Computed values

monoclinic La4PTeSe2 (space group P2/m, no. 10) by r2SCAN => mean distance from La to its 6 nearest neighbours 3.102 Å
rhombohedral NaLiPbGeBr3Cl3 (space group R3, no. 146), superlattice with a 1 + 1 repeat by PET-OMat-S (machine-learned potential) => elastic constant C44 6.38 GPa, highest zone-centre vibration of the computed cell 235.6 cm⁻¹, Poisson's ratio (Hill average) 0.223, longitudinal speed of sound in a polycrystal 2.123 km/s, transverse speed of sound in a polycrystal 1.267 km/s, elastic Debye temperature 135.1 K
triclinic ScGaInAlN4 (space group P1, no. 1), superlattice with a 2 + 2 repeat by DD-r2SCANH => median energy of the optical transitions 8.087 eV
hexagonal V4AlInC2 (space group P-6m2, no. 187), superlattice with a 1 + 1 repeat by BEEF-vdW => calculated band gap 0.00 eV
tetragonal Fe2Co2Al3Si (space group P4mm, no. 99), superlattice with a 2 + 2 repeat by MGGAC => density of states within about 0.4 eV of the Fermi level 0.330 states/eV per atom, spin polarisation near the Fermi level -27.21 %, largest spin moment on one atom 1.028 μB
orthorhombic MoWCo8Pt2 (space group Pmn21, no. 31), superlattice with a 2 + 2 repeat by r2SCAN (remark: doubtful) => volume 12.2 Å³/atom
NaAlTe2 (space group P-3m1) by LDA (remark: doubtful: it includes the strain energy of another functional's geometry) => energy of formation -0.63 eV/atom
tetragonal ZnGa2S4 (space group P-42m, no. 111) by PET-OMAD-S (machine-learned potential) => energy of formation -0.75 eV/atom
TaNiP (space group Pnma) by PBEsol => energy of formation -0.86 eV/atom
orthorhombic In8TeSeS2 (space group Pmm2, no. 25), superlattice with a 1 + 1 repeat by r2SCAN => density 6.111 g/cm³, mean distance to the nearest neighbour 2.879 Å, lattice constant a 4.128 Å, lattice constant b 6.111 Å, lattice constant c 12.81 Å, mean distance from Se to its 6 nearest neighbours 2.925 Å
A15 Ta3Sb by r2SCAN+SOC => density of states within about 0.4 eV of the Fermi level 0.452 states/eV per atom
Pb4SSeTe2 (space group R-3m) by PET-MAD-S 1.6 (machine-learned potential) => shear modulus (Hill average) 22.91 GPa, Young's modulus (Hill average) 58.72 GPa, elastic constant C11 74.05 GPa, elastic constant C12 25.20 GPa, elastic constant C13 35.26 GPa, elastic constant C33 63.36 GPa
YLuTa2N4 (space group P-6m2), 2 + 2 superlattice by PBEsol => density of states within about 0.4 eV of the Fermi level 0.046 states/eV per atom
PtAlIn (space group P4/mmm), 2 + 2 superlattice by HSE06 => volume 19.5 Å³/atom
HfTiInAl (space group P4mm) by PET-OMat-S (machine-learned potential) => volume 19.0 Å³/atom
orthorhombic Cu2Ni2InSb (space group Imm2, no. 44), superlattice with a 1 + 1 repeat by r2SCAN => density of states within about 0.4 eV of the Fermi level 0.586 states/eV per atom
orthorhombic Zr4C3S (space group Cmmm, no. 65) by SevenNet-0 (machine-learned potential) => bulk modulus 219 GPa
Ag6InSn (space group Cmmm), 1 + 1 superlattice by mBEEF => density of states within about 0.4 eV of the Fermi level 0.261 states/eV per atom
monoclinic Fe3Co3Pt2 (space group P21/m, no. 11), superlattice with a 2 + 2 repeat by PET-OMat-S (machine-learned potential) => energy of formation -0.08 eV/atom
Pb2HfZrO6 (space group Amm2), 1 + 1 superlattice by r2SCAN => mean distance from Zr to its 6 nearest neighbours 2.101 Å
rhombohedral RbCs2Cu3P2 (space group R-3m, no. 166) by PBEsol => calculated band gap 1.17 eV
orthorhombic ScCo2AlGa (space group Cmmm, no. 65), superlattice with a 1 + 1 repeat by r2SCAN => calculated band gap 0.00 eV
tetragonal Zn2Cd2S2SeTe (space group P-4, no. 81), superlattice with a 2 + 2 repeat by PBEsol => hole mass (harmonic mean over directions) 0.251 m_e, median energy of the optical transitions 4.898 eV
monoclinic Zr2PtCo3Si2Ge2 (space group Pm, no. 6), superlattice with a 2 + 2 repeat by HISS => volume 14.1 Å³/atom
hexagonal TaNbB4 (space group P6/mmm, no. 191), superlattice with a 1 + 1 repeat by HSE06 => bulk modulus 317 GPa
rutile SnO2 (space group P42/mnm, no. 136) by PBEsol => mean electron mass 0.18 m_e; vs measured: electron mass 0.3 m_e (density-of-states)
MnCdSe2 (space group P-3m1), 1 + 1 superlattice by r2SCAN => volume 21.8 Å³/atom
rhombohedral Po3As2 (space group R-3m, no. 166) by r2SCAN+D3(BJ) => volume 29.7 Å³/atom
TiRu3Al2 (space group Cmmm) by MS-B86bl (remark: doubtful: it includes the strain energy of another functional's geometry) => energy of formation -0.77 eV/atom
monoclinic SrNiCuAu (space group Pm, no. 6), superlattice with a 1 + 1 repeat by LAK => calculated band gap 0.00 eV
tetragonal GeSe2 (space group I-42d, no. 122) by MVS => onset of strong absorption (10 per μm) 3.027 eV, reflectance at 589 nm 21.20 %, refractive index at 589 nm 2.707, extinction coefficient at 589 nm 0.000, refractive index at 193 nm 1.877, extinction coefficient at 193 nm 1.704; vs measured: GeSe2 (phase not stated): refractive index 3.32 (at 589 nm, greatest principal value)
Nb5Pd (space group P4/mmm) by r2SCAN => energy of formation -0.08 eV/atom